First-principles data

According to PET-OMat-S (machine-learned potential), CrCoNi2 (space group P4/mmm) has a bulk modulus of 193 GPa.
According to r²SCAN, Bi at the Zr position in ZrPdSi (space group Pnma) (substitution level 1/8) has a substitution energy of 4.29 eV.
According to WC, a (001)-oriented slab of Fe3Co4 (approximately 10 Å thick, {100} in cubic notation) has a calculated band gap of 0.00 eV.
At the PBEsol level, the (100) surface of UBC (space group Cmcm) (3.6 Å film) shows a surface energy of 2.74 J/m2.
According to HSE06+D3(BJ), a neutral Se-on-Mo antisite in TiMoSe4 (space group Cm) (36-site supercell) has a density of states within about 0.4 eV of the Fermi level of 0.234 states/eV per atom.
At the r²SCAN level, the Pt5In (010) surface (space group Cmmm) (6.0 Å thin film) shows a surface energy of 1.94 J/m2.
According to OFR2, distrontium cuprate (Sr2CuO3) (space group Immm) has a density of states within about 0.4 eV of the Fermi level of 0.127 states/eV per atom.
According to r²SCAN, Cu substituting for Ni in Ni3N (space group P6322) (1 in 18) has a lattice constant a of 4.587 Å, a lattice constant c of 4.241 Å, a mean distance from the doped site to its 2 nearest neighbours of 2.014 Å and a change in volume per atom of 0.703 %.
According to PBEsol, CsTiTeSe (space group Cc) (remark: doubtful: the gap is so narrow that the bands may be inverted) has a hole mass (harmonic mean over directions) of 2.968 m_e.
According to r2SCAN+SOC, the (010) surface of Sr2AgGa (space group Amm2) (4.5 Å film) (remark: doubtful: it includes the strain energy of another functional's geometry) has a surface energy of 0.57 J/m2.
According to PBEsol, Cd at the In position (site 2 of 4) in In3GaAs4 (space group Amm2) (substitution level 1/12) has a substitution energy of 0.72 eV.
According to r²SCAN, a neutral Si vacancy (site 3 of 4) in Ge5Si7 (space group P-4m2) (48-atom simulation cell, Ge-rich chemical potentials) has a formation energy of 3.36 eV.
At the MACE-MPA-0 (machine-learned potential) level, Br substituting for O (site 2 of 6) in Sc3ZrO6 (space group P21/m) (1 in 24) shows a substitution energy of 6.21 eV.
According to HSE06, the URuB4 (010) surface (space group Cmmm) (14.0 Å thin film) has a calculated band gap of 0.00 eV.
At the r2SCAN+SOC level, Ag substituting for Pd in B2 PdCu (space group Pm-3m) (1 in 16) shows a substitution energy of 0.14 eV.
At the HSE06 level, P at the O position (site 4 of 4) in barytocalcite BaCaC2O6 (substitution level 1/24) shows a calculated widest gap near the Fermi level of 2.656 eV, a calculated gap between filled and empty levels of 2.144 eV, a net spin moment of the cell of 1 μB and a largest spin moment on one atom of 0.231 μB.
According to r2SCAN+D3(BJ), Sb at the Te position (site 3 of 3) in W2Mo2S5Te3 (space group P3m1) (substitution level 1/9) (remark: doubtful) has a net spin moment of the cell of 0.250 μB and a largest spin moment on one atom of 0.040 μB.
At the PET-OMAD-S (machine-learned potential) level, a neutral Ti vacancy in TiPd6Bi (space group P4/mmm) (pure-element reservoirs, 32-atom supercell) shows a formation energy of 3.57 eV.
According to PBEsol, a (110)-oriented slab of Ca3SnSe4 (approximately 12 Å thick, {100} in cubic notation) has an ionization potential of 4.05 eV.
At the r²SCAN level, Tl at the In position in ZnIn2 (space group Fm-3m) (substitution level 1/16) shows a substitution energy of 0.33 eV.
According to PBEsol, the HfTi2N2 (100) surface (space group Immm) (6.2 Å thin film) has a work function of 3.29 eV.
At the HSE06 level, Ge7Si7C2 (space group P1) shows a calculated widest gap near the Fermi level of 0.224 eV and a calculated gap between filled and empty levels of 0.224 eV.
At the r²SCAN level, Ni at the Ga position in Mn2CoGa (space group F-43m) (substitution level 1/8) shows a lattice constant a of 5.892 Å, a mean distance from the doped site to its 8 nearest neighbours of 2.494 Å and a change in volume per atom of -0.006 %.
At the OFR2 level, a (001)-oriented slab of ZrTi3Nb3 (~15 Å thick, indexed on the ordered crystal's axes) shows a calculated band gap of 0.00 eV.